Computed values

cubic MgZrF<sub>6</sub>, vanadium on the zirconium site, 1 out of 4 by r2SCAN => lattice parameter a 7.908 angstrom, mean distance between the dopant and its 6 nearest neighbours 1.862 angstrom, relative change in volume per atom -2.665 %
ZrCo<sub>2</sub>Ni<sub>4</sub>, (101) slab, ≈11-Å-thick layer with the outermost Ni substituted by Pd, indices in the ordered crystal's lattice basis by r2SCAN => electron work function 4.73 eV
La2FePdO6 (R-3), (11-20) surface, 8.5 Å film by PBEsol (remark: not the ground state) => net magnetization 0.40 μB per atom
RbScHgF<sub>6</sub> (P312, no. 149) by SevenNet-0 (machine-learned potential) => elastic stiffness c44 9.20 GPa, Poisson's ratio (Hill) 0.331
YAgSe<sub>2</sub>(10-10) (P-3m1, no. 164), thickness t = 13.9 Å by r²SCAN+D3(BJ)-ATM => electron affinity (EA) 4.10 eV
Pd2AgSn2 (P-3m1), (10-10) surface, 3.9 Å film by MS-B86bl => DOS within ~0.2 eV of E<sub>F</sub> 0.506 states/eV per atom
La<sub>4</sub>YCu<sub>5</sub>(110) (P4/mmm, no. 123), thickness t = 10.0 Å by BLYP => electron work function 1.72 eV
Bi4Sb2S2Te7 (P1), sheet, 2 layers by HSE06+D3(BJ) => calculated minimum direct band gap 0.836 eV
MoNi<sub>8</sub> (I4/mmm, no. 139), neutral hydrogen at an interstitial site, 27-site supercell, μ_Mo at the Mo-rich limit by r²SCAN+rVV10 (remark: doubtful: it includes the strain energy of another functional's geometry) => defect formation enthalpy ΔH<sub>f</sub> -0.06 eV
Ba<sub>2</sub>Ag<sub>3</sub>Al<sub>4</sub>Sn (P-4m2, no. 115) by PBEsol (remark: doubtful: it relaxed to a cell whose proportions differ from the given one's by over 8%) => DOS within ~0.4 eV of E<sub>F</sub> 0.547 states/eV per atom
Mn6BSi2 (P-62m) by r2SCAN => ρ 6.099 g/cc, average nearest-neighbour interatomic distance 2.343 angstrom, lattice parameter a 6.383 angstrom, c-axis lattice parameter 3.060 angstrom, average distance from Si to its 9 nearest neighbors 2.481 angstrom
KTlSe<sub>3</sub>(110) (Cmc2<sub>1</sub>, no. 36), thickness t = 18.0 Å by HSE06 => valence band maximum below the vacuum level 5.08 eV